DFT results

- cubic GaP, complex of a sulfur substitutional on phosphorus and the gallium vacancy: HSE06 acceptor level (0/−1) above Ev 0.56 eV, acceptor level (0/−1) below Ec 1.68 eV, double acceptor level (−1/−2) above Ev 0.80 eV, double acceptor level (−1/−2) below Ec 1.43 eV
- trigonal YOF, carbon substitutional on oxygen: HSE06 (remark: further charges may be stable) double acceptor level (−1/−2) above Ev 4.28 eV, double acceptor level (−1/−2) below Ec 2.36 eV
- SiC (P3m1, trigonal), interstitial lithium: HSE06 donor level (+1/0) above Ev 2.58 eV, donor level (+1/0) below Ec 0.05 eV
- TaOI2 (C2/m), N on O's site: r²SCAN+rVV10 with HSE06 band edges acceptor level (0/−1) above Ev 0.58 eV, acceptor level (0/−1) below Ec 1.09 eV
- Ca3AlP3 (Pnma, orthorhombic), calcium vacancy, site 4c at 0.35 0.25 0.0: r²SCAN with HSE06 band edges double acceptor level (−1/−2) above Ev 0.50 eV, double acceptor level (−1/−2) below Ec 1.06 eV
- KLaS2 (R-3m, rhombohedral), zirconium substitutional on lanthanum: DD-RSH-CAM (remark: further charges may be stable) donor level (+1/0) above Ev 3.51 eV, donor level (+1/0) below Ec 0.71 eV
- wurtzite-stannite Cu2MgSiSe4, nitrogen substitutional on selenium, site 2a at 0 0.7 0.34: r²SCAN with HSE06 band edges (remark: further charges may be stable) acceptor level (0/−1) above Ev 0.46 eV, acceptor level (0/−1) below Ec 1.64 eV
- LiTlS (P4/nmm, tetragonal), chlorine substitutional on sulfur: r²SCAN+rVV10 with HSE06 band edges donor level (+1/0) above Ev 1.51 eV, donor level (+1/0) below Ec 0.00 eV
- ZnBeSe2 (I-42d, tetragonal), selenium-on-zinc antisite: r²SCAN with HSE06 band edges double donor level (+2/+1) above Ev 0.21 eV, double donor level (+2/+1) below Ec 3.40 eV, donor level (+1/0) above Ev 0.78 eV, donor level (+1/0) below Ec 2.83 eV, acceptor level (0/−1) above Ev 2.08 eV, acceptor level (0/−1) below Ec 1.53 eV
- ZrCuSiAs-type LaZnAsO, arsenic-on-oxygen antisite: DD-RSH-CAM transition level (+1/−1) above Ev 0.75 eV, transition level (+1/−1) below Ec 0.82 eV
- BaSrCu2Se2F2 (P4mm), interstitial H: HSE06 (remark: further charges may be stable) transition level (+1/−1) above Ev 1.12 eV, transition level (+1/−1) below Ec 1.41 eV
- wurtzite ZnO (P63mc), Li on Zn's site next to S on O's site: PBE0 (remark: Li_Zn–S_O(+3) has rearranged away from the named sites; Li_Zn–S_O(+3) may not be converged) transition level (+3/+1) above Ev 0.95 eV